PET-MAD-S 1.6 (machine-learned potential) predicts that FrCs4HBr4 in I4/m (+3% uniaxial strain along [100], other dimensions held) (remark: without LO-TO splitting) has a maximum zone-center phonon frequency (no LO-TO splitting) of 380 cm⁻¹. SCAN gives TaW7 in P4/mmm (remark: doubtful) a density of states within about 0.2 eV of the Fermi energy of 0.338 states/eV per atom. DFT (PBEsol) gives ilmenite-type ZnGeO3 in R-3 (-1.5% biaxial strain in the (11-20) plane) an ε(0) of 14. DFT (LDA) predicts that PdSn in Cmcm (remark: without LO-TO splitting) has a maximum zone-center phonon frequency (no LO-TO splitting) of 188 cm⁻¹.